First-principles data

crystal & system & functional & remark & ΔE$_{seg}$ relative to the lowest-energy bulk site in CuAl$_2$ (negative values favor segregation) [eV] \\
\hline
interstitial C solute at the asymmetric θ-CuAl$_2$ grain boundary with boundary planes ($\bar{5}$ $\bar{3}$ 4) and ($\bar{3}$ 2 1) and misorientation angle 31° & MLIP stability rank 68/95 (rank 1 most stable), solute coverage 0.91 atoms/nm² & PBEsol & not checked against measurements; it moved off that site as it relaxed & -0.15 \\